Simulation summary

Q: What does WC give for the (1 0 0) facet of GeSi₂C₂Sn (I4̄m2) (t_film = 6.9 Å)?
A: The density of electronic states g(E) within roughly 0.2 eV on either side of the Fermi level is 0.249 states/eV per atom.

Task: estimate the LDA (VWN) result for LaY₃Se₄ (Pm3̄m).
Answer: computed energy band gap 0.00 eV

Task: estimate the r2SCAN+rVV10 result for β-molybdenum ditelluride.
Answer: density of electronic states g(E) within roughly 0.4 eV on either side of the Fermi level 0.295 states/eV per atom

Task: estimate the PBE result for TeSe₅ (P1).
Answer: average volume per atom 30.4 A^3/atom